Computed values

[r2SCAN ΔSCF on r2SCAN+rVV10 geometries] clean Ru(0001) surface, surface Ru atom (bonded to H and 9 Ru, and to C of the adsorbate; level with the adsorbate-free surface's top heavy atom) beside reacted thiophene (rearranged), coverage 0.99 per nm² (remark: its lab check passed, but had no case like this; other products may be lower): Ru 3d5/2 core-level binding energy relative to E_F (calibrated against one experimental peak) = 279.81 eV, Ru 3d5/2 chemical shift referenced to the substrate's own Ru 3d5/2 line = -0.18 eV, initial-state term of ΔE_B(Ru 3d5/2) relative to the substrate line = -0.15 eV, screening component of the substrate-referenced ruthenium 3d5/2 binding-energy shift = -0.03 eV